formula & symmetry & functional & result \\
\hline
Rb$_{2}$NaRhH$_{6}$ & #164 & DFT-HSE06 & electron effective mass 0.90 m0 \\
Cs$_{2}$ZnCl$_{3}$F$_{2}$ & #38 & DFT-r2SCAN & mean atomic volume 27 Å^3/atom \\
IrPtGe$_{4}$ & #123 & MS0 & density of states within about 0.2 eV of the Fermi energy 0.228 states/eV per atom \\
Cr$_{2}$PtAu$_{5}$ & #139 & r2SCAN+rVV10 & formation energy from the elements -0.1 eV atom⁻¹ \\
PtCo$_{3}$Ge$_{2}$ & #99 & DFT-HSE06 & calculated electronic band gap 0.0 eV \\
CaGa$_{2}$Se$_{4}$ & #97 & DFT (LDA) & min. optical phonon freq. at Γ (imag. as negative) 65.22 cm⁻¹ \\
AlNbO4 & Cmmm & HSE06+BSE & binding energy of the lowest Q = 0 exciton 0.564 eV \\
NaGaH$_{4}$ & #216 & DFT-r2SCAN & min. optical phonon freq. at Γ (imag. as negative) -413.7 cm⁻¹; average ε$_{∞}$ 2.934; directionally averaged long-wavelength refractive index 1.713; optical birefringence (extraordinary minus ordinary) 0.000 \\
TiCu$_{3}$S$_{4}$ & #121 & r2SCAN+SOC & density of states within about 0.2 eV of the Fermi energy 0.917 states/eV per atom \\
SrZn$_{2}$PtGe & #107 & r2SCAN+SOC & mean atomic volume 20 Å^3/atom \\
YAsO$_{3}$ & #160 & SCAN+rVV10 & electron effective mass 0.88 m0 \\
MgLa$_{3}$O & #221 & vdW-DF3-opt2 & G$_{Hill}$ 33.64 GPa; VRH Young's modulus 84.97 GPa; elastic stiffness coefficient c$_{11}$ 106.5 GPa; elastic stiffness coefficient c$_{12}$ 36.34 GPa; elastic stiffness coefficient c$_{44}$ 32.71 GPa; ν$_{H}$ 0.263 \\